Computed values

| formula | space group | case | method | remark | result |
|---|---|---|---|---|---|
| 4H-SiC | P63mc, hexagonal | complex of sulfur substituting for carbon and titanium substituting for silicon, 4H polytype, charge 0, spin 1, on the quasi-cubic site of C and the quasi-cubic site of Si, about C3v symmetry, nucleus: C with 4 Si at 1.87 to 1.89 Å, 4.06 Å from the atom with the most spin, mean of 6 alike | r2SCAN on HSE06 geometries | in a test radical the isotropic part was over 25% off the all-electron value | isotropic ¹³C hyperfine coupling a 7.63 MHz; axial ¹³C hyperfine coupling b (A∥ = a + 2b) 0.46 MHz |
| C | Fd-3m, cubic | indium at a substitutional site, charge +1, spin 1, about C3v symmetry, nucleus: C with 3 C at 1.48 to 1.50 Å and 1 In at 1.93 Å, with the most spin, mean of 3 alike | DFT-HSE06 | - | isotropic ¹³C hyperfine coupling a 21.9 MHz; axial ¹³C hyperfine coupling b (A∥ = a + 2b) 21.1 MHz; net spin on the atom (in its Voronoi cell) 0.346 electrons; net s spin on the atom (in its PAW sphere) 0.014 electrons; net p spin on the atom (in its PAW sphere) 0.232 electrons |